DFT results

crystal & symmetry & functional & formation energy per atom [eV atom⁻¹] \\
\hline
TlAgPuCl6 & P-31c & r2SCAN+rVV10 & -1.60 \\